First-principles data

Formula & Functional & Result \\
\hline
the gas-phase oxidative addition NiCl2 + SiH4 → NiH(SiH3)Cl2 & ωB97X-D3(BJ) & Ni partial charge in the first reactant (Hirshfeld scheme) 0.41 e; internuclear distance of the reacting Si–H bond in the second reactant 1.48 Å; Mayer bond order of the reacting Si-H bond in the second reactant 0.96; Hirshfeld (stockholder) charge of silicon in the second reactant 0.29 e \\
homogeneous gas reaction in which Ni(PF$_3$)$_3$ oxidatively adds Si$_2$H$_6$ to afford Ni(SiH$_3$)$_2$(PF$_3$)$_3$ & ωB97X-D3(BJ) & Ni partial charge in the first reactant (Hirshfeld scheme) -0.19 e; d(Si–Si) of the reacting bond in the second reactant 2.33 Å; Si-Si Mayer bond order (reacting bond, second reactant) 0.95; Hirshfeld stockholder charge on the Si atom where the second reactant reacts 0.2 e \\
homogeneous gas reaction in which Ni(CO)$_3$ oxidatively adds HCl to afford NiHCl(CO)$_3$ & ωB97X-D3(BJ) & Ni partial charge in the first reactant (Hirshfeld scheme) -0.04 e; internuclear distance of the reacting Cl–H bond in the second reactant 1.28 Å; Mayer bond order of the reacting Cl-H bond in the second reactant 0.99; Hirshfeld (stockholder) charge of chlorine in the second reactant -0.13 e \\